compound	symmetry	system	functional	remark	result
iridium (Ir)	Fm-3m	Te on Ir's site at the coherent twin boundary on (111)	DFT-r2SCAN	-	Bader charge of Te at the site nearest the fault plane 0.72 e; dNN(Te), site closest to fault plane 2.768 Å; tellurium Bader net charge away from the fault (bulk-like site) 0.72 e; shortest interatomic distance to Te at a site far from the fault 2.756 Å; relaxation volume at a bulk-like site far from the fault plane 5.9 Å³
wurtzite CdS	P63mc	interstitial B	r2SCAN+rVV10 with HSE06 band edges	a lower state may be missing	q_max (stable charge states) 3 e; lowest stable defect charge state 0.00 e
amorphous Ga-Zn-O with Ga:Zn = 1:1	-	O vacancy holding two H (charge +1; as H2; the missing O was bonded to 2 Ga and 2 Zn; nearest metals Ga at 1.9 Å, Zn at 2.4 Å, Zn at 3.0 Å, Zn at 3.0 Å and Ga at 3.1 Å)	DFT-r2SCAN	not checked against measurements; a learned potential made the glass; this form is never the stable one in HSE06	root-mean-square width of the entire electron spin resonance spectrum arising from indium, gallium and hydrogen hyperfine interactions 54.5 mT; standard deviation of the full EPR spectrum due to In, Ga and H hyperfine splittings excluding the largest-contributing nucleus 12.1 mT; participation ratio P of the spin distribution (~160-atom cell, whole cell = 1) 0.048
solid Cu(C8H14NO)2 (C8H14NO has SMILES CC([O-])=CC(C)=NC(C)C)	-	molecular crystal, SG C2/c, 2 f.u./primitive cell	r2SCAN+rVV10//rev-vdW-DF2	the same calculation in rev-vdW-DF2 missed its lab check on differences between like compounds; melting and decomposition are ignored	log10 VP (Pa, 25 °C) -4.8; log10 VP (Pa, 100 °C) -0.4; log10 VP (Pa, 150 °C) 1.7; log10 VP (Pa, 200 °C) 3.3; T_sub at a vapor pressure of 1 Torr 436 K
gaseous PdMe	-	name: methylpalladium	CCSD(T)//ωB97X-D3(BJ)	not checked against measurements	ionisation energy (vertical) 7.94 eV; adiabatic ionization energy (AIE) 7.86 eV; vertical electron affinity EA_v 1.23 eV; adiabatic electron affinity 1.26 eV; vertical detachment energy of the anion 1.24 eV
wurtzite Al0.67Sc0.33N:Hf with 12.5% cation-site substitution and 4.17% of cation sites vacant for charge compensation	-	stress-free, Al24Sc16Hf6N48 SQS supercell, one configuration	DFT-PBEsol	-	longitudinal sound velocity v33^D 6.93 km s⁻¹
diarsenic triselenide (As2Se3)	C2/m	W on the As site (W_As), 4i Wyckoff site, 6 Se neighbours, mean distance 2.68 Å	DFT-HSE06	a charge may not be stable; a further charge may be stable; this method missed its lab check	lowest stable defect charge state -4 e
O vacancy in amorphous Al2O3 stack with TaN(001) electrodes and 4.8 extra O per nm²	-	interface #2, 7.8 Å from the electrode's outermost atomic layer, in amorphous Al2O3, CN = 3 (Al), 8.0×10¹³/cm²	LAK	one site in one model	charge state adopted at the electrode's Fermi energy 0.00 e; defect-to-electrode electron transfer (Bader charge analysis) -0.01
elemental ruthenium (Ru)	P63/mmc	free-standing 1.49 nm thick (0001) film, 7-atomic-layer film with current flowing along [11-20] at 300 K	PBEsol + non-self-consistent spin-orbit coupling on rescaled r2SCAN geometries	not checked against measurements	Sharvin conductance per width GSh/W at a Fermi-level offset of -0.2 eV 29.5 G₀/nm; Sharvin conductance per width GSh/W at a Fermi-level offset of -0.1 eV 31.2 G₀/nm; Sharvin conductance per width GSh/W at a Fermi-level offset of +0.1 eV 29.6 G₀/nm; Sharvin conductance per width GSh/W at a Fermi-level offset of +0.2 eV 29.7 G₀/nm
4H-SiC	P63mc	P on C's site next to a vacancy of C, 4H polytype, charge +2, spin 1/2, on the quasi-cubic site of C and the quasi-cubic site of C, about C1 symmetry, nucleus: P with 4 Si at 2.16 to 2.21 Å, part of the defect, 3.56 Å from the atom with the most spin	PBEsol on HSE06 geometries	-	local spin population from Voronoi analysis 0.008 electrons
gaseous MnI3	-	name: manganese triiodide	ωB97M-V//ωB97X-D3(BJ)	not checked against measurements; spin-contaminated; lacks the spin-orbit correction	ionisation energy (vertical) 9.23 eV
gold (Au)	Fm-3m	jump of one solute Ni atom into a neighboring Au vacancy, migration path of 2.92 Å, initial-to-final site vector (0, 0.5, 0.5) in crystal coordinates	RPBE	not checked against measurements; sensitive to the k-points; not relaxed in its magnetic state	migration barrier 0.66 eV
indium gallium zinc oxide (InGaZnO4)	P2/m	vanadium on the Ga site, Ga and Zn ordered in rows, charge +1, spin 1/2, about Cs symmetry, nucleus: O with 1 Ga at 1.87 Å, 2 Zn at 2.02 Å and 1 V at 2.12 Å, 2.12 Å from the atom with the most spin	r2SCAN on HSE06 geometries	-	e²qQ/h for ¹⁷O -2.49 MHz; local spin population from Voronoi analysis 0.008 electrons
a-Al2O3 (7.2 OH/nm²)	-	surface Al atom (bonded to 2 O, and to 2 F of the adsorbate; 0.5 Å below the adsorbate-free surface's top heavy atom) beside reacted F2 (split into 2 × F (on Al)), areal coverage of 0.90 per square nanometer	HSE06 ΔSCF on r2SCAN+rVV10 geometries	its lab check passed, but had no case like this; one small patch, and a learned potential made the glass; the surface is metastable, as it has a lower form; other products may be lower	XPS chemical shift of Al 2p3/2 from the substrate component 0.96 eV
rock-salt zirconium monophosphide	-	grain-boundary-free, perfectly rough surfaces (p = 0), orientationally averaged	r2SCAN + a Boltzmann size-effect model	not checked against measurements; its bulk resistivity comes from a calculation that missed its lab check	resistivity of a 5 nm wide square wire at 295 K 46.5 μΩ cm; resistivity of a 10 nm wide square wire at 295 K 36.5 μΩ cm; resistivity of a 20 nm wide square wire at 295 K 31.9 μΩ cm; resistivity of a 50 nm wide square wire at 295 K 29.3 μΩ cm
amorphous In-Zn-O with In:Zn = 1:1	-	H atom (neighbours Zn at 1.76 Å (which has 4 O), Zn at 1.85 Å (4 O); nearest O at 2.41 and 2.43 Å) with the most spin in its sphere at interstitial H (charge 0; as H on metal; nearest metals Zn at 1.8 Å, Zn at 1.8 Å, In at 3.6 Å, In at 3.6 Å and Zn at 3.6 Å)	LAK on r2SCAN geometries	a learned potential made the glass; this form is never the stable one in HSE06	s-projected atomic spin population (PAW sphere) 0.208 electrons